Compound  Space group  Theory  Remark  E_f [eV/atom]
NaInS2  R-3m  vdW-DF2  -  -1.1
Cu2MgOSiTe3  Cm, monoclinic  DFT (PBEsol)  -  -0.5
Hf3Se5Te  R3, rhombohedral  rev-vdW-DF2  -  -1.3
SSe3Tl2Y2  P3m1, trigonal  PET-OMAD-S (machine-learned potential)  -  -1.4
GeMg2Rh4Zr  P4/mmm, tetragonal  r2SCAN meta-GGA  -  -0.8
PtRhTaZn  I-4m2, tetragonal  SevenNet-l3i5 (machine-learned potential)  -  -0.6
Ta3VCr8  P-4m2  r2SCAN-L  -  0.0
BeMgPbSnTe4  P2/m, monoclinic  optB88-vdW  doubtful: it includes the strain energy of another functional's geometry  -0.3